compound, space group, system, theory, result
AgNa₂PO₄, I4̄2m, -, r²SCAN, unit cell dimension a 4.872 angstrom; cell length c 9.170 angstrom; mass per unit volume 3.797 g cm⁻³; mean nearest-neighbour (NN) spacing 1.829 angstrom
ordered BaZn₂AlSi₀.₅Ge₀.₅, Amm2, uniaxial [001] strain of -0.75%, r²SCAN, unit cell dimension a 6.356 angstrom; lattice parameter b 6.383 angstrom; cell length c 10.68 angstrom; mass per unit volume 5.293 g cm⁻³; mean nearest-neighbour (NN) spacing 2.757 angstrom; shortest Ge–neighbor distance in the first coordination shell 2.625 angstrom